DFT results

[r²SCAN] GdB6 (100) in Pm-3m, Gd termination above B and, on the other side, B termination above 4 B: average surface energy of the two slab faces = 2.55 J m-2, isotropic part of the mean tensile surface stress = -1.3 N/m
[r²SCAN] V7Ga in I4/mmm, (101) surface, ending in V over V, V, V, V, V and V and, on the other side, ending in Ga over V: average surface energy of the two slab faces = 2.53 J m-2, isotropic part of the mean tensile surface stress = 1.3 N/m
[r²SCAN] Hf2AlGe3 (102) in Amm2, a half layer of Ge termination above Ge and Al and, on the other side, a half layer of Ge termination above Ge and Hf: average surface energy of the two slab faces = 1.46 J m-2, isotropic part of the mean tensile surface stress = 1.7 N/m
[r²SCAN] Sr2Nb5O9 (001) in P4/mmm, a half layer of Sr termination above O and, on the other side, a half layer of Sr termination above 2 O: average surface energy of the two slab faces = 1.30 J m-2, isotropic part of the mean tensile surface stress = 1.6 N/m
[r²SCAN] ZnGeAsP (10-11) in R3m, a half layer of Ge termination above P and, on the other side, a half layer of Ge termination above As: average surface energy of the two slab faces = 0.92 J m-2, isotropic part of the mean tensile surface stress = 0.7 N/m
[r²SCAN] Li13Sn5 (10-11) in P-3m1, Sn termination above Li, Li, Li, Li, Sn, Li, Li and Sn and, on the other side, Li termination above Li, Li, Li, Sn, Li, Li and Sn: average surface energy of the two slab faces = 0.77 J m-2, isotropic part of the mean tensile surface stress = 0.2 N/m
[r²SCAN+rVV10] chalcopyrite CdSnAs2 (101) in I-42d, a half layer of As termination above Cd, As and Sn: average surface energy of the two slab faces = 0.74 J m-2, isotropic part of the mean tensile surface stress = 1.4 N/m
[r²SCAN+rVV10] AgInTeS in Cc, (11-1) surface, ending in Ag over S and, on the other side, ending in Te over In, Te and In: average surface energy of the two slab faces = 0.45 J m-2, isotropic part of the mean tensile surface stress = 0.2 N/m
[r²SCAN] Ca6MgAl in I4/mmm, (103) surface, ending in Mg over Ca and, on the other side, ending in Ca over Ca, Ca and Al: average surface energy of the two slab faces = 0.65 J m-2, isotropic part of the mean tensile surface stress = 0.4 N/m
[r²SCAN+rVV10] CdZn2Se3 (33-1) in Cc, CdZn2Se3 termination above CdZn2Se3: average surface energy of the two slab faces = 0.52 J m-2, isotropic part of the mean tensile surface stress = 0.3 N/m
[r²SCAN] Ca4ScZn5 in P4/mmm, (001) surface, ending in Ca over Zn, Ca, Zn, Ca and Zn and, on the other side, ending in Zn over Ca and Zn: average surface energy of the two slab faces = 0.98 J m-2, isotropic part of the mean tensile surface stress = 0.5 N/m
[r²SCAN] L12 CoPt3 (100), CoPt termination above 2 Pt and, on the other side, 2 Pt termination above CoPt: average surface energy of the two slab faces = 2.17 J m-2, isotropic part of the mean tensile surface stress = 2.7 N/m